## Al₃B₃As₄Sb₂ [P3m1], point defect Te_As (site 2 of 4), 1-in-12 replacement
TPSS results
remark: doubtful: it includes the strain energy of another functional's geometry
substitution energy: 0.71 eV

## Cu2HgSnS4 [I-42m], Ni substituting for Cu, 1 in 8
PET-OMat-S (machine-learned potential) results
substitution energy: 0.49 eV

## In7As2Sb5 [P1], Cd substituting for In (site 1 of 7), 1 in 14
DFT (r2SCAN) results
substitution energy: 0.67 eV

## Nb3Au [Pm-3n], Pt substituting for Nb, 1 in 24
DFT (r2SCAN) results
substitution energy: -0.98 eV

## In3NP2 [I-4m2], Te substituting for P, 1 in 10
DFT (LDA) results
remark: doubtful: it includes the strain energy of another functional's geometry
substitution energy: 0.49 eV

## Ta2PdS6 [C2/m], Se substituting for S (site 2 of 3), 1 in 18
PET-OMAD-S (machine-learned potential) results
remark: doubtful: it includes the strain energy of another functional's geometry
substitution energy: 0.33 eV

## MgSc₃Ru₂ [P4/mmm], point defect Pt_Ru, 1-in-8 replacement
DFT (r2SCAN) results
substitution energy: -1.55 eV

## Sc₄SeS₃ [Cmmm], point defect P_S (site 1 of 2), 1-in-12 replacement
DFT (LDA) results
remark: doubtful: it includes the strain energy of another functional's geometry
substitution energy: 0.89 eV

## double perovskite MgLa₂GeO₆, point defect Ta_La, 1-in-6 replacement
MACE-MPA-0 (machine-learned potential) results
substitution energy: 3.56 eV

## L12 Ni3Fe [Pm-3m], Ta substituting for Ni, 1 in 24
DFT-PBEsol results
substitution energy: 0.07 eV

## Sc8Ru2Al [Cm], W substituting for Sc (5-fold site), 1 in 24
DFT-PBEsol results
substitution energy: 1.82 eV

## ferroelectric orthorhombic ZrO₂, point defect Pt_Zr, 1-in-16 replacement
DFT-PBEsol results
substitution energy: 9.65 eV